{"compound": "non-crystalline In-Ga oxide of metal composition In:Ga = 1:5", "system": "Ga atom (bonded to 5 O; 2.97 Å from the defect) at interstitial H (charge +1; as a hydroxyl; nearest metals Ga at 2.3 Å, Ga at 2.5 Å, Ga at 2.6 Å, Ga at 3.0 Å and Ga at 3.2 Å)", "method": "r²SCAN", "remark": "not checked against measurements; a learned potential made the glass; without the cell's charged background, about 0.2 eV higher per unit of positive charge; with the core hole its sign may differ", "initial-state ΔBE(Ga 1s) vs. the Ga mean in the defect-free film [eV]": -0.26, "initial-state Ga 1s core-level binding energy shift relative to the same atom in the defect-free structure [eV]": 0.23}
{"compound": "amorphous Ga-Zn oxide (Ga:Zn = 2:1)", "system": "Ga atom (bonded to 4 O; 3.90 Å from the defect) at an O vacancy holding two H (charge +2; as one H on metal and a hydroxyl; the missing O was bonded to 2 Ga and 2 Zn; nearest metals Ga at 1.9 Å, Zn at 1.9 Å, Ga at 2.4 Å, Zn at 2.5 Å and Zn at 3.3 Å)", "method": "r²SCAN", "remark": "not checked against measurements; a learned potential made the glass; without the cell's charged background, about 0.2 eV higher per unit of positive charge; with the core hole its sign may differ", "initial-state ΔBE(Ga 1s) vs. the Ga mean in the defect-free film [eV]": 0.77, "initial-state Ga 1s core-level binding energy shift relative to the same atom in the defect-free structure [eV]": 0.00}
{"compound": "non-crystalline Ga-Zn oxide of metal composition Ga:Zn = 1:1", "system": "Ga atom (bonded to 4 O; 3.68 Å from the defect) at interstitial H (charge -1; as H on metal; nearest metals Zn at 1.7 Å, Zn at 1.7 Å, Ga at 2.6 Å, Ga at 3.0 Å and Zn at 3.4 Å)", "method": "r²SCAN", "remark": "not checked against measurements; a learned potential made the glass; the structure isn't a minimum in HSE06; usually not the lowest form at this charge; without the cell's charged background, about 0.2 eV higher per unit of positive charge; with the core hole its sign may differ", "initial-state ΔBE(Ga 1s) vs. the Ga mean in the defect-free film [eV]": -0.04, "initial-state Ga 1s core-level binding energy shift relative to the same atom in the defect-free structure [eV]": -0.15}
{"compound": "amorphous In-Ga-Zn oxide (In:Ga:Zn = 1:2:1)", "system": "Ga atom (bonded to 5 O; 2.53 Å from the defect) at interstitial H (charge +1; as a hydroxyl; nearest metals Ga at 2.4 Å, Ga at 2.5 Å, Zn at 2.9 Å, In at 3.1 Å and Ga at 3.2 Å)", "method": "r²SCAN", "remark": "not checked against measurements; a learned potential made the glass; without the cell's charged background, about 0.2 eV higher per unit of positive charge; with the core hole its sign may differ", "initial-state ΔBE(Ga 1s) vs. the Ga mean in the defect-free film [eV]": 0.08, "initial-state Ga 1s core-level binding energy shift relative to the same atom in the defect-free structure [eV]": 0.38}